{"formula": "amorphous In-Ga-Zn oxide (In:Ga:Zn = 1:4:1)", "case": "Ga atom (bonded to 4 O; 3.42 Å from the defect) at an O vacancy (charge +2; the missing O was bonded to 3 Ga; nearest metals Ga at 1.6 Å, Ga at 2.3 Å, Ga at 3.0 Å, Ga at 3.2 Å and Ga at 3.3 Å)", "xc": "LAK on r2SCAN geometries", "remark": "such values missed their lab check; a learned potential made the glass; includes a lasting rearrangement of the glass", "quadrupole coupling C_Q of ⁷¹Ga [MHz]": 21.5}
{"formula": "In-Ga-O in the amorphous phase (In:Ga at. ratio 2:1)", "case": "O atom (of a hydroxyl; neighbours In at 2.13 Å (which has 6 O), In at 2.29 Å (6 O), In at 2.31 Å (5 O); H at 0.989 Å; 0.99 Å from the defect) at interstitial H (charge +1; as a hydroxyl; nearest metals In at 2.3 Å, In at 2.6 Å, In at 2.7 Å, In at 2.7 Å and Ga at 3.0 Å), broadened by 1 eV, energy scale aligned to the experimental peak of ZnO", "xc": "LAK with a full core hole on r2SCAN geometries", "remark": "such values missed their lab check; a learned potential made the glass", "onset of the O K-edge absorption (where the cross-section reaches 0.25 Mb) [eV]": 533.39, "centroid of the O K-edge absorption (over 528 to 548 eV) [eV]": 539.68, "peak energy of the O K-edge absorption (1st of 3 peaks) [eV]": 536.5, "peak energy of the O K-edge absorption (2nd of 3 peaks) [eV]": 539.9, "peak energy of the O K-edge absorption (3rd of 3 peaks) [eV]": 546.2}
{"formula": "defect complex of C_O and H near the interface of amorphous Al2O3 on amorphous InGaZn4O7", "case": "1.9 angstroms inside the InGaZn4O7 (amorphous) from interface 1", "xc": "HSE06", "remark": "one site in one model; includes a wider rearrangement of the stack; not checked against measurements", "binding energy (positive if bound) relative to interstitial H 6.9 Å into the amorphous InGaZn4O7 (Fermi level at the CBM of amorphous InGaZn4O7) [eV]": -0.37}
{"formula": "gas-phase dissociation Nb(NtBu)Cl → NbCl + NtBu", "xc": "CCSD(T)//ωB97X-D3(BJ)", "remark": "not checked against measurements; a large triples correction", "bond dissociation energy at 0 K [eV]": 5.76}
{"formula": "chemisorbed N atom on acac-modified Rh(111) (ligand density 1.9 nm⁻²)", "case": "1.57 nm² cell, acac: acetylacetonate", "xc": "rev-vdW-DF2", "net Bader charge on the adsorbate [e]": -0.70, "work function change on adsorption [eV]": 0.03, "highest harmonic wavenumber of the adsorbate [cm-1]": 532}
{"formula": "θ-Al2O3", "sg": "C2/m", "case": "Hf on Al's site, on the Al site with 6 O neighbours at a mean 1.93 Å, net spin 0 μB at charge +1 and 1 μB at charge 0", "xc": "HISS", "remark": "such values missed their lab check", "vertical emission energy if radiative (electron capture at charge +1) [eV]": 0.06, "vertical photoionization energy (electron release from charge 0) [eV]": 3.02, "vertical emission energy if radiative (hole capture at charge 0) [eV]": 4.81, "vertical photoionization energy (hole release from charge +1) [eV]": 7.78}
{"formula": "polar Pca2₁ ZrO2 containing Sc on 12.5% of cation sites together with compensating O-site vacancies on 3.12% of O sites", "case": "(001) film, +2% biaxial strain, Zr28Sc4O62 SQS cell, homogeneous polarization switching via the tetragonal phase", "xc": "PBEsol", "remark": "not checked against measurements; the polar phase is strongly distorted; the tetragonal structure is distorted", "energy of the reversed state relative to the start, with the dopants left in place [meV per formula unit]": 3.6, "spontaneous polarization (half the charge switched along c) [μC/cm²]": 35.9}
{"formula": "trisilylamine adsorbed on a free monolayer of WS2", "case": "coverage 0.72 per nm², intact", "xc": "ωB97M-V//r2SCAN+rVV10", "remark": "not checked against measurements", "adsorption energy (negative if bound) [eV]": -0.61}
{"formula": "Al(N(CH3)2)3 adsorbed on Al/Ni-terminated NiAl(110) precovered with 4.3 N(CH3)2 per nm²", "case": "simulation cell of 1.64 nm² in the surface plane", "xc": "rev-vdW-DF2", "remark": "the search may have missed a lower arrangement of the layer", "Al-N bond length within the adsorbate [Å]": 1.79, "C-N bond length within the adsorbate [Å]": 1.45}
{"formula": "bare monoclinic WO3(001)", "case": "etch step *W + *OH + HF(g) → *W-F + H2O(g) (HF turning OH into H2O; once the site has reacted with 1 HF), 1.08 nm² cell", "xc": "ωB97M-V//r2SCAN+rVV10", "remark": "not checked against measurements; the barrier may be largely the molecule's release from another site", "activation barrier (from the adsorbed state) [eV]": 0.05, "transition-state energy (relative to the separated reactants) [eV]": -0.74, "reverse barrier (from the adsorbed products) [eV]": 0.13}
{"formula": "m-HfO2", "case": "zirconium–zirconium defect pair (Zr_Hf–Zr_Hf), total magnetization (μB): 0 for q = 0, 1 for q = -1", "xc": "HISS", "mass-weighted displacement ΔQ between the charge states (0/-1) [amu^½ Å]": 1.99, "largest displacement of an atom between the charge states (0/-1) [Å]": 0.18}
{"formula": "Si2N2O (amorphous)", "case": "reaction Si-N + HCl → Si-Cl + H-N of one molecule with one Si-N bond, one 1.73 Å Si-N bond singled out for a low TS, attacked Si center bearing 1 O and 3 N, outgoing N attached to 3 Si with its other bonds 93° and 156° from the one that breaks", "xc": "r2SCAN+rVV10", "remark": "not checked against measurements; a learned potential made the glass", "energy of the molecule beside the bond before it reacts (relative to the free gas and the empty glass) [eV]": 0.26}
{"formula": "tetragonal O3SrTi", "sg": "I4/mcm", "case": "chromium at the titanium position (Cr_Ti), total magnetization (μB): 2 for q = 0, 3 for q = -1", "xc": "HISS + one-dimensional multiphonon theory with HSE06 coupling", "remark": "the carrier changes its orbital on the way; depends on the cell's size; may include a distortion of the host itself; from an extrapolated curve; other routes probably dominate; such values missed their lab check badly, and real capture can be far faster", "direct multiphonon capture cross-section at 300 K (hole capture at charge -1) [cm²]": 1.1e-15}
{"formula": "BN", "sg": "F-43m", "case": "O on N's site next to Si on B's site, charge +1, spin 1/2, about Cs symmetry, nucleus: N with 4 B at 1.51 to 1.57 Å, 1.51 Å from the atom with the most spin, mean of 2 alike", "xc": "HSE06", "remark": "this charge is never the stable one", "principal ¹⁴N hyperfine value (smallest in size) [MHz]": 4.09, "principal ¹⁴N hyperfine value (middle in size) [MHz]": 4.16, "principal ¹⁴N hyperfine value (largest in size) [MHz]": 9.40, "core-polarization part of the isotropic ¹⁴N hyperfine coupling [MHz]": -0.80}
{"formula": "Ga-Zn-O in the amorphous phase (Ga:Zn at. ratio 1:2)", "case": "mean spectrum of 8 random O atoms, quenched, defect-free, sample ID 7, 1 eV broadening applied, energy calibrant: measured ZnO peak", "xc": "r2SCAN with half a core hole", "remark": "such values missed their lab check; a learned potential made the glass", "onset of the O K-edge absorption (where the cross-section reaches 0.25 Mb) [eV]": 532.34, "centroid of the O K-edge absorption (over 528 to 548 eV) [eV]": 539.01, "peak energy of the O K-edge absorption (the only peak) [eV]": 537.1}
{"formula": "Ga-Zn-O in the amorphous phase (Ga:Zn at. ratio 1:1)", "case": "Ga atom (bonded to 4 O; 3.18 Å from the defect) at an O vacancy holding one H (charge -1; as H on metal; the missing O was bonded to 1 Ga and 3 Zn; nearest metals Zn at 1.7 Å, Zn at 1.9 Å, Ga at 2.2 Å, Zn at 2.6 Å and Ga at 3.2 Å)", "xc": "HSE06 on r2SCAN geometries", "remark": "such values missed their lab check; a learned potential made the glass; metals trap two of the electrons", "quadrupole coupling C_Q of ⁷¹Ga [MHz]": 8.3}
{"formula": "gaseous TeCl(NEt2)", "case": "name: chloro(diethylamido)tellurium", "xc": "binary-encounter-Bethe (BEB) theory on Hartree-Fock orbitals with an ωB97M-V threshold", "remark": "not checked against measurements", "total electron-impact ionization cross section at 10 eV [Å²]": 0.593, "total electron-impact ionization cross section at 12 eV [Å²]": 1.42, "total electron-impact ionization cross section at 15 eV [Å²]": 3.51, "total electron-impact ionization cross section at 20 eV [Å²]": 8.07, "total electron-impact ionization cross section at 30 eV [Å²]": 14.5, "total electron-impact ionization cross section at 50 eV [Å²]": 19.7}
{"formula": "wet-etch step in which aqueous H3O⁺ hydrolyzes the Si-C bond of a Si(OH)3-CH2Si(OH)3 cluster representing SiC or SiCO", "case": "3 additional explicit water molecules, 1 M etchant, dissociative pathway", "xc": "r2SCAN-D4/SMD//B3LYP-D4", "remark": "this method missed its lab check; no saddle was found, so a constrained structure stands in for it; probably too high, as the hydronium must stay beside the bond", "Gibbs energy of the third transition state relative to the separated reactants (Si-O forms and H transfer, 25 °C) [kJ/mol]": 137.5}
{"formula": "amorphous In-Ga oxide (In:Ga = 1:2)", "case": "O atom (bonded to 1 In and 2 Ga; 3.86 Å from the defect) at interstitial H (charge -1; as a hydroxyl; nearest metals Ga at 2.5 Å, Ga at 2.6 Å, In at 2.9 Å, In at 3.1 Å and Ga at 3.3 Å)", "xc": "HSE06 on r2SCAN geometries", "remark": "such values missed their lab check; a learned potential made the glass; it may ionize in a larger cell; metals trap two of the electrons, and in HSE06 such forms are almost never as stable as charge +1", "quadrupole coupling C_Q of ¹⁷O [MHz]": 5.40}
{"formula": "aqueous conversion of [Cr(C2H4NO2)2(H2O)2]⁺ (octahedral, quartet, ligand bound by 2 amine N and 2 carboxyl O) to [Cr(C2H4NO2)(C2H5NO2)(OH)(H2O)2]⁺ (octahedral, quartet, ligand bound by 1 amine N and 2 carboxyl O, protonated at amine N)", "case": "balanced by liquid water; ligand, in any protonation state: glycinate", "xc": "PBE0-D3(BJ)/SMD//B3LYP-D4 with no outer waters", "remark": "not checked against measurements", "standard Gibbs energy change at 25 °C [kJ/mol]": 28.2}
{"formula": "(2×1)-reconstructed Si(100) carrying one I on every dimer atom", "case": "etch step (*Si)2(*SiI)SiI + I(g) → Si-I-Si, with the radical bridging the two atoms whose bond has parted (I• breaking the Si-Si back bond), lateral cell area of 1.18 nm²", "xc": "r2SCAN+rVV10", "remark": "not checked against measurements; includes the strain of a crowded layer; other bonds change too; without the halogen atom's spin-orbit coupling", "reaction energy (from the separated reactants to the product) [eV]": 0.98}
{"formula": "added helium atom in amorphous Ta36Si14N50", "case": "mean of all supercells, at the rate-limiting saddle of the lowest-barrier percolating path", "xc": "r2SCAN", "remark": "a learned potential made the glass", "distance from He to the nearest host atom [Å]": 1.86, "coordination number of He": 5}
{"formula": "TaN(001)/a-Al2O3/TaN(001) (+4.8 O/nm²)", "case": "added C atom (bonded to 1 Ta at 1.82 Å and 2 Al at 1.94 to 2.10 Å; 2.1 Å into the amorphous Al2O3 from the electrode's outer plane) at C on O's site (2.1 Å into the amorphous Al2O3 from the electrode's outer plane) in a stack", "xc": "r2SCAN", "remark": "one small model of the interface; the stack has a lower, rebuilt form", "Bader charge of C (ground state) [e]": -1.83, "gain of electrons on the atom with a core hole (in the bands within about 1 eV of the Fermi level)": -0.02}
{"formula": "diffusion of the substitutional Mo–Al-vacancy pair along the Σ3 (111)[1-10] STGB of CsCl-type IrAl", "xc": "r2SCAN", "remark": "not checked against measurements", "migration barrier (along [1-10]) [eV]": 2.14, "migration barrier (along [11-2]) [eV]": 2.14}